| formula | symmetry | system | method | remark | result |
|---|---|---|---|---|---|
| PZT 50/50 | R3m | interstitial F atom (F(i)) | DD-RSH-CAM | - | nearest-neighbour distance dNN of F (neighbour: Ti), charge -1 2.15 angstrom |
| tetragonal PbTiO3 | P4mm | interstitial F | r²SCAN | the guest may have taken a host atom's site | nearest-neighbour distance dNN of F (neighbour: Ti), charge +1 1.91 angstrom |